Simulation summary

With PET-OMat-S (machine-learned potential), we obtain for a Bi2AsS(11-20) slab in R-3m, no. 166 (8.0 Å thick) a surface energy of 0.26 J/m².

Calculations on a NbMoSi(001) slab in Pnma, no. 62 (8.0 Å thick) with SCAN+rVV10 (remark: doubtful: it includes the strain energy of another functional's geometry) yield a surface energy of 2.77 J/m².

With DFT-LDA, we obtain for an Ag2PdF4(010) slab in P21/c, no. 14 (13.1 Å thick) (remark: doubtful: it includes the strain energy of another functional's geometry) a surface energy of 0.67 J/m².

Calculations on a PdAu2Zn2(0001) slab in R-3m, no. 166 (9.5 Å thick) with HISS (remark: doubtful: it includes the strain energy of another functional's geometry) yield a surface energy of 1.08 J/m².

Calculations on a Zr6AlAs2(10-10) slab in P-62m, no. 189 (19.0 Å thick) with PET-OMat-S (machine-learned potential) yield a surface energy of 1.38 J/m².

With r2SCAN+rVV10, we obtain for the (100) surface of Si7C in I-42m (10.3 Å film) a surface energy of 2.01 J/m².

Calculations on a RbLiZnO2(110) slab in C2/m, no. 12 (12.7 Å thick) with GAM (remark: doubtful: it includes the strain energy of another functional's geometry) yield a surface energy of 0.73 J/m².

Calculations on a tetragonal Heusler FeRh2Sn(100) slab (8.2 Å thick) with HSE06 hybrid DFT (remark: doubtful: it includes the strain energy of another functional's geometry) yield a surface energy of 1.83 J/m².

Calculations on the (010) surface of Ta3Nb2VC6 in C2/m (4.7 Å film) with GGA-PBEsol yield a surface energy of 3.70 J/m².

Calculations on the (11-20) surface of Ga4BAs3Sb2 in R3m (6.0 Å film) with MACE-MPA-0 (machine-learned potential) (remark: doubtful: this method may have relaxed the cell to another structure than the given one) yield a surface energy of 0.44 J/m².

Calculations on a RuNbO4(100) slab in P-421m, no. 113 (9.6 Å thick) with HSE06 hybrid DFT yield a surface energy of 1.08 J/m².

With HSE06 hybrid DFT, we obtain for a SrCuGe(11-20) slab in P-6m2, no. 187 (6.2 Å thick) (remark: doubtful: it includes the strain energy of another functional's geometry) a surface energy of 0.91 J/m².

Calculations on an YZrP2(10-10) slab in R-3m, no. 166 (6.6 Å thick) with HSE06 hybrid DFT (remark: doubtful: it includes the strain energy of another functional's geometry) yield a surface energy of 2.00 J/m².

Calculations on a Sc2RuGeSi(010) slab in C2/m, no. 12 (6.1 Å thick) with PET-OMat-S (machine-learned potential) yield a surface energy of 1.77 J/m².

Calculations on an InAlAsSb(100) slab in Pmmn, no. 59 (12.5 Å thick) with GAM (remark: doubtful: it includes the strain energy of another functional's geometry) yield a surface energy of 0.13 J/m².

With GGA-PBEsol, we obtain for the (100) surface of TaVMo in P4/nmm (6.2 Å film) a surface energy of 3.19 J/m².